With mTASK, we obtain for CdZn3O2SeS (P1, #1) an effective mass of electrons of 0.19 m0.

With r2SCAN meta-GGA, we obtain for half-Heusler PtHfGe (F-43m, #216) an effective mass of electrons of 1.01 m0.